DFT results

According to HSE, Cu3AgMo2Te8 (space group F222) (remark: doubtful: it includes the strain energy of another functional's geometry) has a formation energy referenced to the P-42m phases of Cu2MoTe4 and Ag2MoTe4 of 0.163 meV/atom.